DFT results

Q: What does r²SCAN-D4//PBE0-D3(BJ) give for the gas-phase reaction SiMe3(OMe) + H2O → SiMe3(OH) + MeOH (remark: not checked against measurements; the barrier from the reactants' complex may be much higher)?
A: The one-step activation enthalpy at 298 K relative to the separated reactants is 112.6 kJ mol⁻¹.

Task: estimate the r²SCAN-D4//PBE0-D3(BJ) result for the gas-phase reaction MoI3 + SiH4 → MoHI2 + SiH3I (remark: not checked against measurements; the saddle lies below the separated products; oxidative addition wasn't searched).
Answer: one-step activation enthalpy at 298 K relative to the separated reactants 38.5 kJ mol⁻¹

Task: estimate the r2SCAN result for a-In-Ga-Zn-O (In:Ga:Zn = 4:2:3) containing an H_i defect (In–H–In bridge in charge state -1, bonds of 1.86 and 2.12 Å, min. H···O separation 2.44 Å) (remark: a learned potential made the glass; this method's wavenumbers just missed their lab check).
Answer: highest-frequency H vibrational mode (harmonic) 1414 1/cm and Q_B(H) -0.46 e

Q: What does rev-vdW-DF2 give for the S_Ti defect 1.3 Å beneath the Al-terminated (110) surface of Al₃Ti (optimized geometry has S off its nominal site) (remark: this method missed its lab check on pure metals; metastable, as the impurity lies lower away from the site)?
A: The ΔE for host + H₂S(g) → host with S replacing one Ti + H₂(g) + Ti(s) is 0.87 eV and the energy change on moving the impurity to this site from an equivalent site 4.0 Å below the surface is -0.37 eV.

Task: estimate the HSE06 on r²SCAN geometries result for an O atom (bonded to 1 In and 3 Zn; 3.10 Å from the defect) at interstitial H (charge -1; as a hydroxyl; nearest metals Zn at 2.4 Å, In at 2.4 Å, In at 2.8 Å, Zn at 3.0 Å and In at 3.0 Å) in amorphous In-Zn oxide (In:Zn = 1:2) (remark: such values missed their lab check; a learned potential made the glass; it may ionize in a larger cell; metals trap two of the electrons, and in HSE06 such forms are almost never as stable as charge +1).
Answer: C_Q(¹⁷O) -3.72 MHz

Task: estimate the LDA result for Sc-doped polar orthorhombic (Pca2_1) Hf₀.₅Zr₀.₅O₂ with Sc on 6.25% of cation sites, compensating vacancies on 1.56% and uncompensated vacancies on 1.56% of the O sites (σ = 0, Hf₁₅Zr₁₅Sc₂O₆₂ SQS (one configuration), homogeneous P reversal through P4_2/nmc) (remark: not checked against measurements).
Answer: polarization reversal barrier 34.9 meV per formula unit, energy offset of the reversed-polarization state from the starting state, without dopant migration 4.3 meV per formula unit and spontaneous polarization P_s (half the switched charge along c) 52.2 μC/cm2

Q: What does r²SCAN+rVV10 give for a C dangling bond on a top-layer C_Si antisite back-bonded to three C atoms near the polar-face SiO₂/4H-SiC interface (model 4) (0.9 Å into the 4H-SiC from interface 1, the Si face, (0001), of 4H-SiC against SiO2, total charge 0, reaction: C-H + H2O → C-OH + H2) (remark: one path at one site in one model; the products have a lower arrangement; not checked against measurements)?
A: The reverse energy barrier is 1.71 eV and the ΔE_rxn is 2.93 eV.

Task: estimate the rev-vdW-DF2//r²SCAN+rVV10 result for the reaction Ru(EtCp)* + H2 → RuH(EtCp)* + H* (with that H on an atom that held the fragment) on β-Si3N4(0001) with 6.0 OH and 6.0 NH per nm², carrying the product of O-H* + Ru(EtCp)2 → O-Ru(EtCp)* + EtCpH (surface cell area 1.50 nm²) (remark: not checked against measurements; includes a rearrangement of the surface; the slab has a lower form).
Answer: activation barrier from the adsorbed state 1.03 eV

Q: What does rev-vdW-DF2//r²SCAN+rVV10 give for the reaction NH2* → NH* + H* (decomposition of an adsorbed fragment; the group's H moves to a surface C atom that is bonded to its site) at two bonded surface atoms (Si-NH2 and bare C) on otherwise H-covered 4H-SiC(11-20) (1.07 nm² cell) (remark: r2SCAN+rVV10 missed its lab check on barriers)?
A: The E_act is 2.08 eV and the barrier for the reverse reaction is 1.66 eV.

Q: What does PBEsol give for the band of the bend of SiH bonded to Ge and two Si (2 modes per cell) at the reacting site before the step H* + H* → H2(g) (at the two atoms of one dimer (Si-H and Ge-H)) on otherwise bare Si(001)-2×1 (2.4 nm² surface cell) (remark: not checked against measurements)?
A: The out-of-plane IR intensity per cell is 0.1 km/mol.

Q: What does HSEsol give for Sn on Zn's site in wurtzite ZnO (P63mc) (in its lowest form at each charge) (remark: not checked against measurements)?
A: The relaxation volume (charge state +1, electron reservoir at the VBM) is 12.4 Å³ and the trace of the relaxation volume tensor for q = +1, E_F at the CBM is 14.7 Å³.

Q: What does harmonic transition-state theory on r²SCAN+rVV10//rev-vdW-DF2 give for CH₃C(ads) → CH₃(ads) + C(ads) on mixed-terminated (Hf/N) HfN(100) (remark: the same calculation in rev-vdW-DF2 missed its lab check on barriers; the program warned about an electronic state)?
A: The log10 k_f(200 °C) in s⁻¹ is -0.6, the log10 k_f(300 °C) in s⁻¹ is 1.9, the log10 k_f(400 °C) in s⁻¹ is 3.6 and the common logarithm of the rate constant of the back reaction in s⁻¹ per site, at 300 °C and unit coverages is -3.7.

Q: What does r²SCAN+rVV10 give for the reaction Si-C + H2S → Si-SH + H-C of one molecule with one Si-C bond in hydrogenated amorphous silicon carbonitride (SiCN:H) with 39% H (modelled as Si36N22C28H54) (at one 1.9 Å bond picked as typical, with the attacked Si bonded to 1 N and 3 C, and the leaving C to 1 H and 3 Si at angles of 104°, 110° and 121° to the bond) (remark: not checked against measurements; the glass is a bond-switching model)?
A: The insertion energy of the intact molecule from the gas phase to a site beside the bond in the empty glass is 0.91 eV.

Task: estimate the RPBE//r²SCAN+rVV10 result for the reaction B(CH3)3(g) → B(CH3)2* + CH3* (dissociative adsorption) at the two atoms of one dimer (bare Ge and bare Ge) on Ge(001)-(2×1):H surface, apart from the reacting sites (2.56 nm² supercell) (remark: r2SCAN+rVV10 missed its lab check on barriers).
Answer: activation energy from the adsorbed state 0.62 eV, ΔE_TS with reactants at infinite separation as reference 0.97 eV, barrier for the reverse reaction 1.40 eV and E_a,overall (largest energy increase from any state to a later one) 0.97 eV

Q: What does PBE0-D3(BJ)/SMD//B3LYP-D4 give for the aqueous oxidation of the Si-H bond of Si(OH)F2-H by HO2⁻ (3 further explicit waters, etchant at 1 mol/L, multistep oxidation) (remark: this method missed its lab check; the change with temperature is unreliable)?
A: The log₁₀(k_TST/s⁻¹) per bond (80 °C, [etchant] = 1 M) is 2.8.

Task: estimate the HSE06 result for interstitial C (Cᵢ) in rutile GeO₂ (P4₂/mnm) (remark: a lower state may be missing; the host's gap may be too narrow; this method missed its lab check).
Answer: E(+2/+4) - E_VBM 1.91 eV, E_CBM - E(+2/+4) 1.90 eV, E(0/+2) - E_VBM 3.42 eV and E_CBM - E(0/+2) 0.39 eV